Experiment gives Fe2Nb (P63/mmc) a formation enthalpy of -61.4 kJ/mol (C14). According to SevenNet-l3i5 (machine-learned potential), C14 Laves phase Fe2Nb [#194] has an enthalpy of formation of -0.18 eV/atom.